First-principles data

Calculations on a 2D sheet of BiSbSeTe2 with hybrid DFT (HSE06) yield a computed E_gap of 1.12 eV.
With r2SCAN+D3(BJ), we obtain for InGa3Se4 in Cm, monoclinic an average spacing between neighboring layers of 8.154 angstrom.
Calculations on a 2D sheet of 2H-SnS2 in P-3m1, trigonal (4 layers) with LAK yield an E_vac − E_VBM of 7.08 eV. As measured, SnS2 (P-3m1) has an ionisation energy of 6.44 eV (single crystal, 300 K, slight surface contamination, possible band bending, XPS).
With PBEsol+D3(BJ), we obtain for Cu2NF in P-4m2, tetragonal an average DOS within approximately ±0.4 eV of the Fermi level of 0.359 states/eV per atom.
Calculations on Ga2Al2As3Sb in R3m, rhombohedral with PET-MAD-S 1.6 (machine-learned potential) yield a formation energy from the elements of -0.45 eV/atom.
With DFT-PBE, we obtain for AlGaN2 in P3m1 (remark: doubtful: it includes the strain energy of another functional's geometry) a mixing energy relative to AlN and GaN in the P63mc structure of 9.955 meV/atom.
Calculations on Mn3Zn2Al in P4/mmm, tetragonal with MACE-MPA-0 (machine-learned potential) yield an average volume per atom of 13.5 Å3/atom.
Calculations on WMo6 in R-3 with DFT-PBE yield an average DOS within approximately ±0.2 eV of the Fermi level of 0.609 states/eV per atom.